Calculations on Ir3PtNi4Si8 (Pm) with DFT (LDA) yield a density of states N(E) averaged over approximately EF ± 0.4 eV of 0.253 states/eV per atom.
With rev-vdW-DF2, we obtain for RhPt2Zn4 (I4/mmm) a density of states N(E) averaged over approximately EF ± 0.4 eV of 0.294 states/eV per atom.
Calculations on Nb5C4N (R-3m) with GAM yield a density of states N(E) averaged over approximately EF ± 0.4 eV of 0.404 states/eV per atom.
Calculations on neutral Zn on the Si site in SrCaZn2Si2 (P-3m1) (calculated in a cell of 24 atoms) with DFT (r2SCAN) yield a density of states N(E) averaged over approximately EF ± 0.4 eV of 0.294 states/eV per atom.
With DFT (PBEsol), we obtain for Ni10InSn5 (Immm) a density of states N(E) averaged over approximately EF ± 0.4 eV of 0.583 states/eV per atom, a G_VRH of 43.55 GPa, a Young's modulus (Voigt–Reuss–Hill average) of 119.6 GPa, a Γ-point frequency of the computational cell's topmost phonon branch of 269.0 cm-1, a Poisson's ratio (Voigt–Reuss–Hill average) of 0.373 and a polycrystalline longitudinal sound velocity of 4.718 km s⁻¹.
Calculations on a neutral Nb vacancy in Nb2RhCo (P4/mmm) (32-atom cell) with hybrid DFT (HSE06) yield a density of states N(E) averaged over approximately EF ± 0.4 eV of 0.666 states/eV per atom.
With r2SCAN+SOC, we obtain for MAX-phase Ti2GaN a density of states N(E) averaged over approximately EF ± 0.4 eV of 0.411 states/eV per atom.
Calculations on a S-for-Se substitution in YBiSe (P4/nmm) (25% S-doped) with sX-LDA (remark: doubtful: the k-mesh, or the interpolation on it, may be too coarse) yield a density of states N(E) averaged over approximately EF ± 0.4 eV of 0.088 states/eV per atom.
Calculations on IrCu7 (Fm-3m) with DFT (LDA) yield a density of states N(E) averaged over approximately EF ± 0.4 eV of 0.496 states/eV per atom.
Calculations on Ti3Ni2AgAl15 (Cm) with DFT (r2SCAN) yield a density of states N(E) averaged over approximately EF ± 0.4 eV of 0.471 states/eV per atom and a mixing energy relative to TiNiAl5 and TiAgAl5 in the R3m structure of 11.46 meV atom⁻¹.
With MS1, we obtain for a Zn-for-Ga substitution in InGaSn2 (P4/mmm) (1-in-8 replacement) (remark: doubtful: the cells may differ in a second way, such as a distortion that only some of them made, so their differences needn't come from the stated change) a density of states N(E) averaged over approximately EF ± 0.4 eV of 0.460 states/eV per atom.
With HISS, we obtain for a Ni-for-Ge substitution in ε-Fe3Ge (1-in-6 replacement) a density of states N(E) averaged over approximately EF ± 0.4 eV of 0.273 states/eV per atom, a spin polarisation of the electronic states near the Fermi level of -13.57 %, a total spin moment per cell of 50.45 Bohr magnetons and a largest on-site spin moment of 3.012 Bohr magnetons.